Computed values

Within DFT-PBEsol, Nb8AsP7 (space group Cmm2) is found to have a mean density of states in a window of roughly ±0.4 eV centred on EF of 0.265 states/eV per atom.
Within DFT-PBEsol, hexagonal Sc2Se (space group P63/mmc) is found to have a mean density of states in a window of roughly ±0.4 eV centred on EF of 1.293 states/eV per atom.
Within r2SCAN+rVV10, Br substituting for S (site 2 of 4) in Y5S7 (space group C2/m) (1 in 21) is found to have a mean density of states in a window of roughly ±0.4 eV centred on EF of 0.235 states/eV per atom.
A neutral missing Pd atom (next to 10 Mg) in triclinic SrMg9Pd3 (space group P-1) (26-atom cell) was studied in vdW-DF-cx, where its mean density of states in a window of roughly ±0.4 eV centred on EF equals 0.451 states/eV per atom.
La4PSe2S (space group I4/mmm) was studied in DFT (LDA), where its mean density of states in a window of roughly ±0.4 eV centred on EF equals 0.435 states/eV per atom.
Within DFT-HSE06, trigonal Mg2Ga (space group P31c) is found to have a mean density of states in a window of roughly ±0.4 eV centred on EF of 0.274 states/eV per atom.
Ru replacing Pt in rhombohedral PtTe (space group R-3m) (1 in 14) was studied in DFT-HSE06, where its mean density of states in a window of roughly ±0.4 eV centred on EF equals 0.406 states/eV per atom.
Within DFT-HSE06, Al replacing Si (next to 3 Hf, 1 Si and 5 Ti) in monoclinic Hf2Ti3Si4 (space group P21/c) (12.5% Al) is found to have a mean density of states in a window of roughly ±0.4 eV centred on EF of 0.481 states/eV per atom.
Neutral antisite Fe on the Ni sublattice (next to 4 Ni, 4 Pd and 4 Pt) in orthorhombic FePtPd2Ni4 (space group Pmmm) (32-atom cell) was studied in DFT-PBEsol, where its mean density of states in a window of roughly ±0.4 eV centred on EF equals 1.151 states/eV per atom, its spin polarization ratio near the Fermi energy equals -42.27 %, its net spin magnetization integrated over the cell equals 28.12 Bohr magnetons and its maximum local spin moment equals 3.000 Bohr magnetons.
Within r2SCAN+SOC, Cd replacing Al in tetragonal CrCuAl (space group P4/nmm) (1 in 8) is found to have a mean density of states in a window of roughly ±0.4 eV centred on EF of 0.415 states/eV per atom.
Within DFT-HSE06, neutral interstitial B in tetragonal YCu6Ge2 (space group P4/mmm) (36-atom cell) is found to have a mean density of states in a window of roughly ±0.4 eV centred on EF of 0.256 states/eV per atom.
Within DFT-PBEsol, monoclinic Nb5Ru6Pt (space group C2/m) is found to have a mean density of states in a window of roughly ±0.4 eV centred on EF of 0.762 states/eV per atom.